1. tetragonal tin zirconium selenide (SnZrSe₄) (I-4): GGA-PBEsol elastic constant C33 26.69 GPa, elastic constant C44 9.40 GPa, Poisson's ratio from the Hill-averaged bulk and shear moduli 0.298, isotropic aggregate VP 2.147 km/s, S-wave velocity of the polycrystalline material 1.151 km/s, θD from elastic constants 122.7 K
2. trigonal ZrGeC₂ (P3m1): GGA-PBEsol elastic constant C33 209.9 GPa, elastic constant C44 37.22 GPa, Poisson's ratio from the Hill-averaged bulk and shear moduli 0.339, isotropic aggregate VP 6.360 km/s, S-wave velocity of the polycrystalline material 3.138 km/s, θD from elastic constants 434.1 K
3. rhombohedral magnesium cadmium telluride (MgCdTe₂) (R3m): GGA-PBEsol elastic constant C33 61.29 GPa, elastic constant C44 11.03 GPa, Poisson's ratio from the Hill-averaged bulk and shear moduli 0.352, isotropic aggregate VP 3.411 km/s, S-wave velocity of the polycrystalline material 1.631 km/s, θD from elastic constants 168.9 K
4. tetragonal yttrium gallium nitride (Y₃GaN₄) (P-4m2): GGA-PBEsol elastic constant C33 126.3 GPa, elastic constant C44 45.30 GPa, Poisson's ratio from the Hill-averaged bulk and shear moduli 0.386, isotropic aggregate VP 5.703 km/s, S-wave velocity of the polycrystalline material 2.462 km/s, θD from elastic constants 328.4 K